Computed values

Crystal, Case, Functional, Remark, "lg(k_des/s⁻¹) for gaseous product desorption, T = 250 °C", log10 of the reactive sticking coefficient at 250 °C
methyl-functionalized amorphous SiO2 (model of SiOCH) with 2.8 Si-CH3/nm² and 1.4 OH/nm², "reaction Ru(tmm)(CO)3 → Ru(tmm)(CO)2* + CO (Ru(tmm)(CO)3 = tricarbonyl(trimethylenemethane)ruthenium) at a full inhibitor layer of benzoic acid (bound by PhCOOH + OH* → C7H5O2* + H2O; 0.7 per nm²), 1.45 nm² supercell, gas pressure 10 Pa", transition-state theory on r2SCAN+rVV10, not checked against measurements; one patch of a glass that a learned potential made; the slab may have a lower form; with estimated vibrations, 11.2, -16.0